When NbMoCo₆ (P-6m2, #187) is calculated with PET-OMat-S (machine-learned potential), the bulk modulus K is 223 GPa.
We ran GFN1-xTB (tight binding) on Ga3P2As (P3m1) and found that its bulk modulus K is 65 GPa.
When TaSiC₂ (R3m, #160) is calculated with GGA-PBE, the crystallographic density D_x is 7.796 g cm⁻³, the mean NN distance is 1.969 Å, the a-axis length is 3.210 Å, the c-axis lattice parameter is 16.68 Å and the mean bond length between the Ta site and its 4 nearest neighbours is 2.086 Å.
We ran PBE+D3 on AgGaS2 (Ama2) and found that its theoretical bandgap is 0.00 eV. Measurements on AgGaS2 (I-42d) find a band gap of 2.6 eV.
When Ga₂AlN₃ (Cmc2₁, #36) ((001) in-plane biaxial strain of -0.8%) is calculated with GGA-PBEsol, the a-axis length is 3.133 Å, the b is 16.26 Å, the c-axis lattice parameter is 5.147 Å, the crystallographic density D_x is 5.279 g cm⁻³, the mean NN distance is 1.901 Å and the minimum first-shell distance around Al is 1.877 Å.
We ran GGA-PBE on WS3 (Pm-3m) and found that its crystallographic density D_x is 4.531 g cm⁻³, its mean NN distance is 2.341 Å, its a-axis length is 4.682 Å and its shortest distance between tungsten and a neighbouring atom is 2.341 Å.
When ordered InSe₀.₂₅S₀.₇₅ (Pm, #6) is calculated with GGA-PBE (remark: doubtful: it relaxed to a cell whose proportions differ from the given one's by over 8%), the atomic volume is 26.8 Å3/atom.
We ran r2SCAN+D3(BJ)-ATM on W₃GeSi₅ (Fmm2, #42) ((001) in-plane biaxial strain of +1.5%) (remark: doubtful: the average over energy may be far from the value at the Fermi level itself, and can even change the other way) and found that its DOS near E_F (about ±0.2 eV) is 0.074 states/eV per atom.
We ran GGA-PBE on Sn2Si3C2Ge3 (Imm2) and found that its atomic volume is 18.8 Å3/atom.
When ordered Ba₀.₅Ca₀.₅TiO₃ (Imm2, #44) is calculated with AM05, the directionally averaged hole effective mass (harmonic mean) is 1.447 m_0.
When CaSnO3 (Amm2) is calculated with r²SCAN, the E_form is -2.41 eV atom⁻¹.
When ordered Ta₀.₂₅Nb₀.₇₅N (P3m1, #156) (under 3 GPa pressure) is calculated with LDA, the DOS near E_F (about ±0.2 eV) is 0.541 states/eV per atom.